Computed values

- hexagonal GaN, Be_Ga–Va_N, M_tot = 0 μ_B at q = +2, M_tot = 1 μ_B at q = +1: r²SCAN (remark: one charge is never the lowest (negative U); such energies were too low in their lab check) vertical emission energy if radiative (electron capture at charge +2) 0.87 eV, vertical photoionization energy (hole release from charge +2) 1.49 eV
- beta-Ga2O3 in C2/m, Li on Ga's site next to a vacancy of O, on the Ga site with 4 O neighbours at a mean 1.84 Å and the O site with 3 Ga neighbours at a mean 1.91 Å, net spin 1 μB at charge +1 and 0 μB at charge 0: HSE (remark: such energies were too low in their lab check) vertical emission energy if radiative (electron capture at charge +1) 1.86 eV
- 4H-SiC in P63mc, B on C's site next to a vacancy of Si, on the hexagonal site of C and the hexagonal site of Si, net spin 0 μB at charge +1 and 1 μB at charge 0: HISS (remark: one charge is never the lowest (negative U); the same atoms are lower as another defect; the spin is unsure; it has rearranged away from the named sites; such values missed their lab check) vertical emission energy if radiative (electron capture at charge +1) 0.52 eV, vertical photoionization energy (electron release from charge 0) 1.73 eV, vertical emission energy if radiative (hole capture at charge 0) 1.95 eV, vertical photoionization energy (hole release from charge +1) 3.16 eV
- diamond (C), N_C–Hᵢ, M_tot = 1 μ_B at q = +1, M_tot = 0 μ_B at q = 0: HISS (remark: such values missed their lab check) vertical emission energy if radiative (electron capture at charge +1) 4.07 eV, vertical photoionization energy (electron release from charge 0) 5.50 eV, vertical emission energy if radiative (hole capture at charge 0) 0.52 eV, vertical photoionization energy (hole release from charge +1) 1.95 eV